Simulation summary

ωB97M-V/C-PCM//B3LYP-D4 run on Si–N bond cleavage in the silicon oxynitride cluster model Si(OSiH3)(NH2)2-NHSiH3 by HF together with H3O⁺ in aqueous solution, associative mechanism, 3 additional explicit waters, preformed etchant complex at 1 mol/L (remark: this method missed its lab check; the change with temperature is unreliable; probably overstates the barrier, as another protonated group would leave first; ωB97M-V's Si-N barriers are far below those from measured etch rates) finished: common logarithm of the transition-state theory (TST) rate per bond per second with 1 molar pre-associated etchant at 80 °C = 9.3
LC-ωPBE-D3(BJ)/SMD//B3LYP-D4 run on aqueous cleavage of the Si-Si bond of Si(OSiH3)3-SiH3 (a cluster model of silicon under its native oxide) by HF, associative attack at 1 molar etchant, with 3 more water molecules included explicitly (remark: this method missed its lab check; the change with temperature is unreliable) finished: log10 of the per-bond transition state theory rate in s⁻¹ at 80 °C in 1 M etchant = -5.8
r2SCAN-D4/SMD//B3LYP-D4 run on cleavage of the Ge–Sn bond by aqueous HF2⁻ in the GeH3-SnH3 cluster model of GeSn, reactants plus 3 explicit H2O, etchant conc. 1 M, direct non-adduct route (remark: this method missed its lab check; the change with temperature is unreliable) finished: log10 of the per-bond transition state theory rate in s⁻¹ at 80 °C in 1 M etchant = -5.7
r2SCAN-D4/SMD//B3LYP-D4 run on Si–N bond cleavage in the silicon oxynitride cluster model Si(OSiH3)2(NH2)-NHSiH3 by HF together with H3O⁺ in aqueous solution, associative mechanism, 3 additional explicit waters, preformed etchant complex at 1 mol/L (remark: this method missed its lab check; the change with temperature is unreliable; probably overstates the barrier, as another protonated group would leave first; another path, with a much lower barrier, may be taken instead; ωB97M-V's Si-N barriers are far below those from measured etch rates) finished: common logarithm of the transition-state theory (TST) rate per bond per second with 1 molar pre-associated etchant at 80 °C = 8.7
ωB97M-V/C-PCM//B3LYP-D4 run on Si-Si bond cleavage in SiF3-SiH3 (a cluster model of silicon) by HF in aqueous solution, associative attack at 1 molar etchant, with 3 more water molecules included explicitly (remark: this method missed its lab check; the change with temperature is unreliable; a lower path may exist) finished: log10 of the per-bond transition state theory rate in s⁻¹ at 80 °C in 1 M etchant = -5.3
LC-ωPBE-D3(BJ)/SMD//B3LYP-D4 run on cleavage of the Ge–O bond by aqueous HF2⁻ in the Ge(OH)3-OGe(OH)3 cluster model of GeO2, associative attack at 1 molar etchant, with 3 more water molecules included explicitly (remark: this method missed its lab check; the change with temperature is unreliable) finished: log10 of the per-bond transition state theory rate in s⁻¹ at 80 °C in 1 M etchant = 6.8
r2SCAN-D4/SMD//B3LYP-D4 run on SiH2(OH)–OSiH3 + OH⁻ reaction in water (Si–O cleavage, cluster model of HSQ), associative attack at 1 molar etchant, with 3 more water molecules included explicitly (remark: this method missed its lab check; the change with temperature is unreliable) finished: log10 of the per-bond transition state theory rate in s⁻¹ at 80 °C in 1 M etchant = 6.2
PBE0-D3(BJ)/SMD//B3LYP-D4 run on the aqueous oxidation of the Ge-Si bond of Ge(SiH3)(OH)2-SiH3 (a cluster model of SiGe) by HO2⁻, 4 further explicit waters, etchant at 1 mol/L, multistep oxidation (remark: this method missed its lab check; the change with temperature is unreliable; ωB97M-V's barriers for Ge and SiGe are far above those from measured etch rates) finished: log10 of the per-bond transition state theory rate in s⁻¹ at 80 °C in 1 M etchant = 8.1